First-principles data

* copper(I) sulfide (space group P4/nmm, #129): HSE06 hybrid DFT calculated energy band gap 0.39 eV; vs observed: Cu2S (P21/c): band gap 1.2 eV (indirect)
* zinc hexafluorogermanate (space group P4₂nm, #102): HSE06 hybrid DFT calculated min. direct gap 7.34 eV, D_calc 4.21 g/cm³, decomposition energy ΔE_d (compound minus competing phases) 24 meV per atom
* potassium azide (space group P4/mmm, #123): DFT (PBEsol) net magnetization 0.00 Bohr magnetons per atom
* F7 K3 Si1 (space group R3̄, #148): DFT (PBE) V/N 16.7 Å³/atom
* Ag1 Bi2 Na2 Sc1 (space group P4̄m2, #115): r²SCAN+rVV10 calculated energy band gap 1.04 eV
* ordered ZnTe₀.₇₅S₀.₂₅ (space group Pmn2₁, #31): r²SCAN+rVV10 formation enthalpy -0.62 eV/atom
* K1 Lu1 Te2 (space group P6₃/mmc, #194): r²SCAN+rVV10 D_calc 5.71 g/cm³, decomposition energy ΔE_d (compound minus competing phases) 26 meV per atom, crystal binding energy relative to isolated atoms 4.18 eV/atom
* F6 K1 Tl3 (space group R3, #146): HSE06 hybrid DFT calculated min. direct gap 4.51 eV, D_calc 6.09 g/cm³, decomposition energy ΔE_d (compound minus competing phases) 12 meV per atom
* As5 Hf1 La3 (space group P6₃/mcm, #193), non-spin-polarized: r2SCAN meta-GGA bulk modulus B 74 GPa
* Li2 O6 Ru1 Sb1 (space group R3̄, #148): r2SCAN meta-GGA V/N 11.0 Å³/atom
* TlBa2SbO6 (space group R-3): HSE06 hybrid DFT calculated min. direct gap 1.52 eV
* Bi1 O6 Sb1 Sn1 (space group P6₃22, #182): r2SCAN meta-GGA net magnetization 0.00 Bohr magnetons per atom
* Cl3 Ga1 V1 (space group Cmcm, #63): r²SCAN+U+rVV10 V/N 24.7 Å³/atom
* Ce2TiB5 (space group Pmma): DFT (PBE) formation enthalpy -0.63 eV/atom
* Hg2 S4 Sn1 (space group I4̄, #82): HSE06 hybrid DFT calculated min. direct gap 1.68 eV
* cubic Rb2GeF6 (space group Fm-3m): HSE06 hybrid DFT calculated energy band gap 8.76 eV
* Cs2 F2 Fe1 O4 S1 (space group P1̄, #2): r²SCAN+U (remark: the magnetic order is undecided) net magnetization 0.00 Bohr magnetons per atom
* MgTiTeCl3 (space group P3m1): r²SCAN+U+rVV10 (remark: the magnetic order is undecided) net magnetization 0.17 Bohr magnetons per atom
* C2 Mo1 V1 (space group P6₃/mmc, #194): DFT (PBE) V/N 9.7 Å³/atom
* trimanganese tetraoxide (space group I4₁/a, #88), transition: Curie: r²SCAN+U fit to orders Curie–Weiss temperature Θ_CW from exchange parameters fitted to magnetic orderings -88 K; vs observed: Mn3O4 (hausmannite, I41/amd): Curie-Weiss temperature -564 K (approximate Curie-Weiss fit at high temperature)
* Na3ScO3 (space group C2/m): r2SCAN meta-GGA formation enthalpy -2.17 eV/atom
* Cd1 I4 La2 S2 (space group R3̄m, #166): r²SCAN+rVV10 net magnetization 0.00 Bohr magnetons per atom
* KCuMnS2 (space group Cccm): r2SCAN meta-GGA D_calc 3.62 g/cm³, crystal binding energy relative to isolated atoms 3.81 eV/atom
* Ag1 Ge1 I3 (space group P3m1, #156): r²SCAN+D4 V/N 35.8 Å³/atom